At the r2SCAN level, Be3 Ir1 Ni1 (I4mm, no. 107) shows a ρ_calc of 9.66 g/cc, an E_hull (compound itself excluded from the hull) of 83 meV/atom, a cohesive energy of the solid of 5.09 eV per atom and a DOS at the Fermi level of 0.30 per eV per atom.
At the r2SCAN level, Au3 Sb4 Tm3 (I-43d, no. 220) shows a ρ_calc of 11.16 g/cc and an E_hull (compound itself excluded from the hull) of -34 meV/atom.
According to r2SCAN, Cu1 Ga1 Li1 Mg1 (P6_3mc, no. 186) has a ρ_calc of 4.28 g/cc, an E_hull (compound itself excluded from the hull) of 69 meV/atom, a cohesive energy of the solid of 2.71 eV per atom and a DOS at the Fermi level of 0.33 per eV per atom.
According to r2SCAN, Pd6 Rh4 Si5 Zn1 (Pm, no. 6) has a ρ_calc of 9.35 g/cc, a cohesive energy of the solid of 5.11 eV per atom and a DOS at the Fermi level of 0.244 per eV per atom.
At the r2SCAN+U level, Fe1 O3 Rh1 (R3c, no. 161) shows a ρ_calc of 6.61 g/cc and an E_hull (compound itself excluded from the hull) of 3 meV/atom.
At the r2SCAN+rVV10 level, B4 F34 Ge1 Mg3 Sb4 (P1, no. 1) shows a ρ_calc of 3.72 g/cc, an E_hull (compound itself excluded from the hull) of 28 meV/atom and a cohesive energy of the solid of 4.64 eV per atom.
At the r2SCAN level, monoclinic ZrO2 shows a ρ_calc of 5.78 g/cc, an E_hull (compound itself excluded from the hull) of -364 meV/atom and a cohesive energy of the solid of 7.53 eV per atom. Experimentally, it has a density of 5.65 g/cm³ (monoclinic) and a cohesive energy of 7.63 eV per atom (monoclinic, atomization enthalpy at 298 K, thermochemical cycle).
At the r2SCAN level, Ba2 O5 Sc2 (Pbam, no. 55) shows a ρ_calc of 5.24 g/cc, an E_hull (compound itself excluded from the hull) of 18 meV/atom and a cohesive energy of the solid of 6.35 eV per atom.
According to r2SCAN, Fe1 Mn4 Te5 (R-3m, no. 166) has a ρ_calc of 6.28 g/cc, an E_hull (compound itself excluded from the hull) of 100 meV/atom and a cohesive energy of the solid of 3.31 eV per atom.
According to r2SCAN, Bi2 Mg1 Ni2 Ti1 (I-42d, no. 122) has a ρ_calc of 8.86 g/cc, an E_hull (compound itself excluded from the hull) of 0 meV/atom and a cohesive energy of the solid of 3.70 eV per atom.
At the r2SCAN level, N2 Th1 (Pa-3, no. 205) shows a ρ_calc of 9.68 g/cc, an E_hull (compound itself excluded from the hull) of 367 meV/atom and a cohesive energy of the solid of 6.24 eV per atom.
According to r2SCAN, Bi1 Hf1 (Cmcm, no. 63) has a ρ_calc of 13.06 g/cc, an E_hull (compound itself excluded from the hull) of -10 meV/atom, a cohesive energy of the solid of 4.57 eV per atom and a DOS at the Fermi level of 0.49 per eV per atom.
According to r2SCAN, As1 La1 P2 Si1 (Pna2_1, no. 33) has a ρ_calc of 4.43 g/cc, an E_hull (compound itself excluded from the hull) of -33 meV/atom and a cohesive energy of the solid of 4.53 eV per atom.
According to r2SCAN+rVV10, Mg1 P4 Te1 (P2_1, no. 4) has a ρ_calc of 3.05 g/cc, an E_hull (compound itself excluded from the hull) of 30 meV/atom and a cohesive energy of the solid of 3.40 eV per atom.
At the r2SCAN level, Ga2 Mg1 P4 Sn1 (I-4, no. 82) shows a ρ_calc of 3.75 g/cc, an E_hull (compound itself excluded from the hull) of 25 meV/atom and a cohesive energy of the solid of 3.47 eV per atom.
At the PBEsol level, Au1 Li2 (Fm-3m, no. 225) shows a ρ_calc of 6.26 g/cc, an E_hull (compound itself excluded from the hull) of 191 meV/atom and a DOS at the Fermi level of 0.53 per eV per atom.
According to r2SCAN+U, Cs3K2BaNi6O12 (P-1) has a ρ_calc of 4.72 g/cc.
According to r2SCAN, Be2 N2 Zn1 (R-3m, no. 166) has a ρ_calc of 4.17 g/cc, an E_hull (compound itself excluded from the hull) of 112 meV/atom and a cohesive energy of the solid of 4.44 eV per atom.
According to r2SCAN, B4 Ge1 O14 Si1 Sr4 (P1, no. 1) has a ρ_calc of 4.19 g/cc, an E_hull (compound itself excluded from the hull) of 24 meV/atom and a cohesive energy of the solid of 6.23 eV per atom.
At the r2SCAN level, Nb4C3O2 (R-3m) shows a ρ_calc of 6.95 g/cc, a cohesive energy of the solid of 7.31 eV per atom and a DOS at the Fermi level of 0.319 per eV per atom.
At the r2SCAN level, Zr2(BO4)(AsO4) (I-4m2) shows a ρ_calc of 5.13 g/cc, an E_hull (compound itself excluded from the hull) of 83 meV/atom and a cohesive energy of the solid of 6.32 eV per atom.
At the r2SCAN level, TaTe (Pnma) shows a ρ_calc of 11.62 g/cc, a cohesive energy of the solid of 5.21 eV per atom and a DOS at the Fermi level of 0.288 per eV per atom.
At the r2SCAN level, Ag1 As1 H2 In1 P1 Sr2 (Pmna, no. 53) shows a ρ_calc of 5.23 g/cc, an E_hull (compound itself excluded from the hull) of 38 meV/atom and a cohesive energy of the solid of 3.15 eV per atom.
According to r2SCAN, LiLu2AgMg8S12 (F222) has a ρ_calc of 3.93 g/cc, an E_hull (compound itself excluded from the hull) of 22 meV/atom and a cohesive energy of the solid of 4.28 eV per atom.
At the r2SCAN+rVV10 level, Cl6 Hf1 Pb1 (C2, no. 5) shows a ρ_calc of 4.15 g/cc, an E_hull (compound itself excluded from the hull) of 13 meV/atom and a cohesive energy of the solid of 4.08 eV per atom.
At the r2SCAN level, Ba3 Ir1 N3 (P6_3/m, no. 176) shows a ρ_calc of 6.72 g/cc, an E_hull (compound itself excluded from the hull) of 52 meV/atom, a cohesive energy of the solid of 4.56 eV per atom and a DOS at the Fermi level of 0.30 per eV per atom.
According to r2SCAN+rVV10, Be1 F2 Xe1 (C222_1, no. 20) has a ρ_calc of 3.56 g/cc, an E_hull (compound itself excluded from the hull) of 97 meV/atom and a cohesive energy of the solid of 3.98 eV per atom.
According to r2SCAN, Ga2 N1 Y4 (I4/mmm, no. 139) has a ρ_calc of 5.18 g/cc, an E_hull (compound itself excluded from the hull) of 83 meV/atom, a cohesive energy of the solid of 4.79 eV per atom and a DOS at the Fermi level of 0.44 per eV per atom.
According to r2SCAN+rVV10, MgSn4Sb (P6/mmm) has a ρ_calc of 6.51 g/cc, an E_hull (compound itself excluded from the hull) of 149 meV/atom, a cohesive energy of the solid of 3.07 eV per atom and a DOS at the Fermi level of 0.47 per eV per atom.
According to r2SCAN, Hf4 N15 Sc12 (Im-3m, no. 229) has a ρ_calc of 6.66 g/cc, an E_hull (compound itself excluded from the hull) of 12 meV/atom, a cohesive energy of the solid of 6.81 eV per atom and a DOS at the Fermi level of 0.18 per eV per atom.
At the r2SCAN level, Co4Be17Al3 (P-43m) shows a ρ_calc of 3.80 g/cc, an E_hull (compound itself excluded from the hull) of 5 meV/atom, a cohesive energy of the solid of 4.21 eV per atom and a DOS at the Fermi level of 0.18 per eV per atom.
At the r2SCAN level, karrooite (MgTi2O5) shows a ρ_calc of 3.66 g/cc, an E_hull (compound itself excluded from the hull) of -2 meV/atom and a cohesive energy of the solid of 6.44 eV per atom. When it is measured, the density is 3.58 g/cm³.